DFT results

Compound & Symmetry & System & Functional & Mean outward shift of the defect site's first shell of neighbours [Å] & Largest shift of a host atom [Å] \\
\hline
MgCdZnS3 & P3m1 & neutral Zn vacancy, 24-atom cell & PBEsol & 0.071 & 0.141 \\